Calculated properties

- nickel (Ni) (space group Fm-3m, cubic), (5 -1 1) surface plane, stepped surface with (100) terraces, unreconstructed: PBEsol (remark: not checked against measurements) surface energy 2.75 J/m²
- ordered Hf0.5Zr0.5O2 (space group P-1, triclinic), rhenium incorporated on the hafnium sublattice, ordered phase of the alloy: r²SCAN Bader charge of the Re atom (defect charge +3) 3.07 e, Bader charge of the Re atom (defect charge +2) 2.84 e, Bader charge of the Re atom (defect charge +1) 2.59 e, Bader charge of the Re atom (defect charge 0) 2.28 e, Bader charge of the Re atom (defect charge -1) 1.89 e, Bader charge of the Re atom (defect charge -3) 1.08 e